When the reaction CH3* + H* → CH4(g) (recombinative desorption) at the two atoms of the upper terrace's last dimer (Ge-CH3 and Ge-H) on otherwise H-terminated Si(001)-(2×1) with rebonded SB steps (4.73 nm² surface cell) is calculated with HSE06-D3(BJ)//r2SCAN+rVV10 with a ωB97M-V cluster correction (remark: r2SCAN+rVV10 missed its lab check on barriers), the forward activation energy is 2.70 eV and the reverse activation energy from the adsorbed products is 1.67 eV.

We ran optB88-vdW//rev-vdW-DF2 on Co(CO)₃(NO)* on Si-terminated CoSi₂(111) precovered with 16.1 Si*/nm² (surface cell area 1.12 nm²) (remark: the same calculation in rev-vdW-DF2 missed its lab check on clean surfaces; it binds differently on the clean surface) and found that its weakening of adsorption relative to the clean surface (positive if weaker) is -0.40 eV.

When the first intermediate in the aqueous cleavage of the Si-N bond of SiF3-NH2 (a cluster model of silicon nitride) by water (3 further explicit waters, in pure water, associative path; at this point: adduct) is calculated with B3LYP-D4/C-PCM, the interatomic distance r(Si-N) for the bond to the departing group is 1.713 Å, the new-bond length d(Si–O) is 1.871 Å and the bond angle between the newly attached and departing groups is 91 degrees.

We ran RPBE//r2SCAN+rVV10 on the removal of one surface atom as MoCl5(g) on monolayer MoS2, after adsorbing 11.5 Cl per nm² (1.40 nm² cell) (remark: not checked against measurements; a rebuilt layer, which a real surface needn't reach; an upper bound) and found that its minimum removal energy over the sites sampled, any ligands coming from the surface is -0.63 eV.

When one Cr atom on free-standing monolayer 1H-WS2 with one S vacancy in the upper face is calculated with r2SCAN+rVV10 (remark: this method missed its lab check), the binding energy at the most stable site, relative to the free atom (positive = bound) is 2.68 eV, the ETS − E_free atom for penetration through the sheet is 1.90 eV, the formation energy at the most stable site, referenced to bulk Cr is 1.07 eV, the energy at the through-sheet saddle point with respect to bulk chromium is 5.65 eV, the energy at the most stable site relative to an adatom on the pristine sheet is -1.64 eV and the energy difference between the penetration transition state and an adatom on the pristine sheet, positive if the transition state is higher is 2.94 eV.

We ran a mean-field microkinetic model on optB88-vdW//rev-vdW-DF2 (worse than guessing on published processes) on thermal ALD of Mo on Mo(110) from Mo(PhEt)2, then O2, then CH3OH (doses: 10 Pa for 2 s then 100 Pa for 10 s then 100 Pa for 10 s, with 5 s purges, PhEt: ethylbenzene) (remark: this model missed its lab check; the model has no sink for the precursor's carbon, so any that stays limits growth; saturation is unsure, as dense layers rebuild the surface; no growth of Mo, with solid MoO2 favoured; that may be false, as this functional puts deposition too far uphill) and found that its net Mo GPC at 100 °C is 0.00 atoms/nm².

When the P_{Ga} defect in corundum-type Ga₂O₃ (1×10²⁰ cm⁻³ of defects in the +2 charge state, neglecting phonon-carrier scattering) is calculated with HSE06 (partly with r2SCAN force constants) + T-matrix and Boltzmann transport (remark: the same calculation in r2SCAN missed its lab check on dopants that give free carriers; the defect's scattering is probably a little low), the mean defect scattering rate of 1.5 THz phonons is 0.96 ns⁻¹, the mean defect scattering rate of 2 THz phonons is 4.1 ns⁻¹, the mean defect scattering rate of 3 THz phonons is 57 ns⁻¹, the mean defect scattering rate of 4 THz phonons is 81 ns⁻¹, the mean defect scattering rate of 6 THz phonons is 86 ns⁻¹ and the mean defect scattering rate of 8 THz phonons is 110 ns⁻¹.

When an O atom (bonded to 3 In at 2.05 to 2.25 Å and 1 Hf at 2.26 Å; 0.7 Å into the amorphous In3GaZn2O8 from the interface) in a stack of amorphous HfO₂ film on amorphous In₃GaZn₂O₈ is calculated with DFT-HSE06 (remark: one small model of the interface), the q_O (IAO, ground state) is -0.82 e.

We ran r2SCAN+rVV10 on rescaled rev-vdW-DF2 geometries on Co/Si-terminated CoSi(100) with one Si atom 3.0 Å below the surface replaced by Ru (remark: the same calculation in rev-vdW-DF2 missed its lab check on pure metals; the slab may have a lower magnetic state) and found that its segregation energy relative to the equivalent site 4.4 Å below the surface (negative if this site is favored) is -0.09 eV.

We ran HSE06 ΔSCF on r2SCAN+rVV10 geometries on a Cl atom (bonded to In; accepting an H bond from O; one of 2 alike) of intact adsorbed InCl3 on InGaZnO₄ (amorphous, 6.9 surface OH per nm²) (adsorption density 0.86 nm⁻²) (remark: its lab check passed, but had no case like this; one small patch, and a learned potential made the glass; the surface is metastable, as it has a lower form; partly dissociated, with a bond stretched by over 18%; a bond of the surface opens) and found that its binding energy Eb of the chlorine 2p3/2 level with respect to the vacuum level of the surface without adsorbates (calibrated to one measured line) is 203.66 eV.

When rutile TiO₂ with 1 Zn_Ti and 1 V_O per 12-f.u. cell (lowest arrangement found, stress-free, space group Pm, the ideal rutile cell's axes a ≤ b, single domain at 0 K and fixed strain) is calculated with DFT-PBEsol (remark: the same calculation in r2SCAN+rVV10 missed its lab check; the cell is polar, so this may be a frozen ferroelectric's response; undoped rutile TiO2 comes out much too soft), the secant permittivity along c between ±1 MV/cm is 258, the change in c-axis polarization on applying 1 MV/cm along c with the stiffer polarity is 15.88 μC/cm², the stored energy density at 1 MV/cm along c (stiffer field polarity) is 5.86 J/cm³, the induced polarization P_ind at E = 1 MV/cm (along c, softer polarity) is 29.70 μC/cm² and the stored energy density at 1 MV/cm along c (softer field polarity) is 10.91 J/cm³.

When H2 adsorbed on Cu2O(100) with 5.6 bridging OH per nm² (a model of copper's native oxide), carrying the product of O-H* + RuO4 → O-RuO3(OH)* (1.43 nm² supercell) is calculated with transition-state theory on rev-vdW-DF2//r2SCAN+rVV10 (remark: not checked against measurements; the precursor's own reaction is doubtful), the log10 of the rate coefficient for molecular desorption in s⁻¹ at 350 °C is 13.1 and the log10 of the rate coefficient for molecular desorption in s⁻¹ at 450 °C is 13.0.